Simulation summary

Crystal & System & Method & Conduction band minimum below the vacuum level [eV] & observed \\
\hline
rutile SnO$_2$ & (110) face, 13.5 Å film & TPSS & 6.46 & SnO2 (rutile, P42/mnm): electron affinity 4.5 eV (approximate, from conduction band minimum versus vacuum) \\